Computed values

We ran HSE06 on r2SCAN+rVV10 geometries on t-HfO$_2$:Gd (P42/nmc) with 12.5% Gd on the cation sublattice and 3.12% charge-compensating V_O on the O sublattice (Hf$_{28}$Gd$_4$O$_{62}$ SQS supercell, one configuration, matched to the polar phase's (111) plane at +2% biaxial strain, own lowest-energy orientation) (remark: not checked against measurements; the tetragonal cell is distorted, and is tetragonal only on average; 4f levels left out) and found that its highest occupied electronic level measured from that of the polar Pca2_1 film, with energies lined up at the anions is 0.04 eV and its CBM position referenced to the CBM of the polar Pca21 film, using anion alignment is 0.55 eV.

When Lu-doped monoclinic ZrO$_2$ (P21/c) with Lu on 6.25% of cation sites and charge-compensating vacancies on 1.56% of O sites (Zr$_{30}$Lu$_2$O$_{63}$ SQS supercell, one configuration, matched to the polar phase's (001) plane at +2% biaxial strain, own lowest-energy orientation) is calculated with HSE06 on r2SCAN+rVV10 geometries (remark: not checked against measurements), the highest occupied electronic level measured from that of the polar Pca2_1 film, with energies lined up at the anions is 0.07 eV and the CBM position referenced to the CBM of the polar Pca21 film, using anion alignment is 0.23 eV.